CdHPO3 (R-3)
functional: r²SCAN
elastic constant C15: 1.6 GPa

F₂Sr₂Te₂Zn (P-4m2)
functional: r²SCAN
electron effective mass m_n* (density of states): 0.29 mₑ
effective density of states in the conduction band at room temperature: 3.9e+18 cm^-3
energy separation between the two lowest conduction bands: 0.39 eV
effective hole mass: 0.87 mₑ
m*_DOS,h: 11 mₑ
effective valence band density of states (300 K): 8.6e+20 cm^-3

Cu₂FePd₃ (P4/mmm)
functional: r²SCAN
electronic DOS at the Fermi energy: 0.41 per eV per atom

MgNiRhZn (F-43m)
functional: r²SCAN
d_NN(Mg–Ni): 2.58 Å
d_NN(Mg–Rh): 2.58 Å
d_NN(Ni–Zn): 2.58 Å

I₆Na₂RbSc (R3)
functional: r2SCAN+rVV10
energy above hull (E_hull): 51 meV atom⁻¹
cohesive energy (E_coh): 3.06 eV per atom
mass per unit volume: 3.91 g/cm³
SOC-corrected formation energy: -1.446 eV per atom

TaVCo2Ge2 (Pm)
functional: r²SCAN
m_h at 7° to [100]: 1.2 mₑ
m*_h,b: 1.5 mₑ
m* of holes at 7° from the normal to (001): 1.6 mₑ

Ag₄Si₂Sn₂Y₃ (Immm)
functional: r²SCAN
remark: metallic, and in good metals electrons carry most of the heat
bulk-to-shear modulus ratio: 2.13
P-wave velocity V_P: 4.58 km/s
shear wave velocity: 2.46 km/s
average sound speed v_avg: 2.75 km/s
Debye temperature: 295 K
minimum lattice thermal conductivity: 0.69 W m⁻¹ K⁻¹

Mn5PdS8 (F-43m)
functional: r²SCAN
unscreened Drude plasma energy: 2.08 eV
lowest bulk plasmon energy: 20.28 eV
opaque-surface solar absorptance α_sol: 59 %
T_vis of a 10 nm film: 45 %
mean imaginary dielectric constant ε₂ due to interband transitions at wavelengths of 800 to 2500 nm: 15